{"formula": "ScTiN2", "sg": "Pmmn", "xc": "DFT (PBE)", "density of states within about 0.2 eV of the Fermi energy [states/eV per atom]": 0.311}
{"formula": "1T-titanium(IV) selenide", "case": "sheet, 4 monolayers", "xc": "optB86b-vdW", "density of states within about 0.2 eV of the Fermi energy [states/eV per atom]": 0.310}
{"formula": "Sc2Pt3Si2(010) surface", "sg": "Pbam", "case": "8.7 Å thin film", "xc": "DFT (PBEsol)", "density of states within about 0.2 eV of the Fermi energy [states/eV per atom]": 0.485}
{"formula": "CaNiPI", "sg": "R3m", "case": "sheet, 3 layers", "xc": "PBE+D3(BJ)", "density of states within about 0.2 eV of the Fermi energy [states/eV per atom]": 0.796, "spin polarization near the Fermi level [%]": 8.28, "maximum site-projected spin moment [μ_B]": 0.320}